Calculated properties

crystal, symmetry, method, atomic volume [Å3/atom]
cubic ErPdCu4, F-43m, r2SCAN meta-GGA, 14.2